First-principles data

With DFT-LDA, we obtain for Bi_S (site 1 of 3) in B2 Li2 S5 (space group Cmcm, #63) (1 of 30 replaced) a theoretical energy gap between occupied and unoccupied states of 0.206 eV. With r2SCAN+rVV10, we obtain for neutral V_Sn (site 3 of 5) in Cd1 O8 Sn7 (space group Amm2, #38) (32 atoms per supercell) a theoretical energy gap between occupied and unoccupied states of 0.000 eV. With vdW-DF-cx, we obtain for neutral P_i in As2 Ga3 P1 (space group Pm, #6) (24 atoms per supercell) a theoretical energy gap between occupied and unoccupied states of 0.000 eV. With DFT-LDA, we obtain for CaBi2O6 (space group P42/mnm) a theoretical energy gap between occupied and unoccupied states of 0.000 eV. With SCAN0, we obtain for Mo_Sn in O4 Sn1 Sr2 (space group P4_2/ncm, #138) (1 of 4 replaced) a theoretical energy gap between occupied and unoccupied states of 3.055 eV and a net μ_spin per cell of 2 Bohr magnetons. Calculations on neutral V_Ni in Na2 Ni1 O2 (space group Cmc2_1, #36) (30 atoms per supercell) with HSE06 hybrid DFT yield a theoretical energy gap between occupied and unoccupied states of 1.255 eV, a net μ_spin per cell of 2 Bohr magnetons and a highest spin moment of any atom of 0.816 Bohr magnetons. Calculations on Au substituting for Cd in AgCdInSe3 (space group Cm) (1 in 6) with DFT (PBEsol) yield a theoretical energy gap between occupied and unoccupied states of 0.000 eV. Calculations on N_O (site 2 of 3) in Mo1 O5 Zr1 (space group C2/c, #15) (5% N-doped) with SCAN0 yield a theoretical energy gap between occupied and unoccupied states of 3.818 eV, a net μ_spin per cell of 1 Bohr magnetons and a highest spin moment of any atom of 0.716 Bohr magnetons. Calculations on Fe_Ge in ordered Sn0.5Ge0.5O2 (space group Cmmm, #65) (1 of 8 replaced) with HSE06 hybrid DFT yield a theoretical energy gap between occupied and unoccupied states of 1.383 eV, a net μ_spin per cell of 4 Bohr magnetons and a highest spin moment of any atom of 3.455 Bohr magnetons. Calculations on Mn_Zr in c-Zr3N4 (1 of 12 replaced) with DFT-LDA (remark: doubtful: the moment doesn't fit the electron count, so bands are partly filled on this k-mesh) yield a theoretical energy gap between occupied and unoccupied states of 0.000 eV. With MS1, we obtain for Bi1 In2 Sb1 Te4 (space group P2/m, #10) a theoretical energy gap between occupied and unoccupied states of 0.000 eV. Calculations on neutral V_Cr (4-fold site) in Cl3 Cr1 Rb1 (space group P-1, #2) (30 atoms per supercell) with HSE06 hybrid DFT (remark: not the ground state) yield a theoretical energy gap between occupied and unoccupied states of 2.238 eV, a net μ_spin per cell of 18 Bohr magnetons and a highest spin moment of any atom of 3.608 Bohr magnetons. With DFT (PBEsol), we obtain for Ga5 In2 Sb7 (space group P1, #1) a theoretical energy gap between occupied and unoccupied states of 0.019 eV. Calculations on Rb substituting for K in K3Ir2O6 (space group R-3) (1 in 12) with DFT-LDA yield a theoretical energy gap between occupied and unoccupied states of 0.036 eV. Calculations on a neutral Li interstitial in FrZnAs (space group P63/mmc) (24-atom cell) with optB88-vdW yield a theoretical energy gap between occupied and unoccupied states of 0.000 eV. With HSE12s+SOC, we obtain for Ag1 I1 Mg2 O6 (space group R3, #146) a theoretical energy gap between occupied and unoccupied states of 2.753 eV. Calculations on Sb_As (site 1 of 2) in As2 Ga1 In6 P5 (space group Cm, #8) (1 of 6 replaced) with r2SCAN meta-GGA yield a theoretical energy gap between occupied and unoccupied states of 0.123 eV. With rev-vdW-DF2, we obtain for Sn_Si in Ba3 I2 Si1 (space group Fddd, #70) (1 of 4 replaced) a theoretical energy gap between occupied and unoccupied states of 0.181 eV. With HSE06 hybrid DFT, we obtain for Bi_Ge in rhombohedral GeTe (1 of 27 replaced) a theoretical energy gap between occupied and unoccupied states of 0.000 eV. With HSE06 hybrid DFT, we obtain for a neutral Zn vacancy (site 1 of 7) in MgZn7S5Se3 (space group Cm) (32-atom cell) a theoretical energy gap between occupied and unoccupied states of 0.000 eV and a highest spin moment of any atom of 0.346 Bohr magnetons. With HSE06 hybrid DFT, we obtain for As1 In6 N5 (space group P3m1, #156) a theoretical energy gap between occupied and unoccupied states of 0.000 eV. Calculations on Cd1 Cu2 Sn1 Te4 (space group I-42m, #121) with HSE06 hybrid DFT yield a theoretical energy gap between occupied and unoccupied states of 0.685 eV. With revPBE0, we obtain for Te_Sc in delafossite ScCuO2 (space group R-3m, #166) (1 of 7 replaced) a theoretical energy gap between occupied and unoccupied states of 2.048 eV, a net μ_spin per cell of 1 Bohr magnetons and a highest spin moment of any atom of 0.494 Bohr magnetons. Calculations on Zn_Ga (site 3 of 5) in As4 B1 Ga7 Sb4 (space group Amm2, #38) (1 of 14 replaced) with DFT (PBEsol) yield a theoretical energy gap between occupied and unoccupied states of 0.000 eV. Calculations on As_S (next to 3 Sc and 3 Y) in C2 S2 Sc3 Y1 (space group P3m1, #156) (25% As-doped) with TASK yield a theoretical energy gap between occupied and unoccupied states of 0.000 eV. With DFT-LDA, we obtain for ordered InP0.4As0.6 (space group C2, #5) a theoretical energy gap between occupied and unoccupied states of 0.000 eV. Calculations on β-MoSi2 (space group P6222) with r2SCAN+rVV10 yield a theoretical energy gap between occupied and unoccupied states of 0.152 eV. With BEEF-vdW, we obtain for Ca_Ag in Ag1 As2 Ga3 Se2 (space group P-4m2, #115) (1 of 4 replaced) a theoretical energy gap between occupied and unoccupied states of 0.000 eV. Calculations on neutral Al_Sb in Al1 As1 In1 Sb1 (space group P3m1, #156) (36 atoms per supercell) with BEEF-vdW yield a theoretical energy gap between occupied and unoccupied states of 0.000 eV. Calculations on As substituting for Se (next to 3 Pt) in HfPtS2Se2 (space group P3m1) (1 in 8) with HSE06+D3(BJ) yield a theoretical energy gap between occupied and unoccupied states of 0.000 eV. Calculations on Hg5Se3Te2 (space group Cm) with r2SCAN+D3(BJ) yield a theoretical energy gap between occupied and unoccupied states of 0.000 eV. Calculations on Cr_In in Cd1 In2 O4 (space group I4_1/amd, #141) (1 of 8 replaced) with r2SCAN0 yield a theoretical energy gap between occupied and unoccupied states of 3.526 eV, a net μ_spin per cell of 3 Bohr magnetons and a highest spin moment of any atom of 2.668 Bohr magnetons.